{"compound": "Al₄Ti₁₂C₇P", "space_group": "Pm", "system": "dopants on nearby sites", "method": "r2SCAN meta-GGA", "shortest distance between the two P atoms [Å]": 3.109}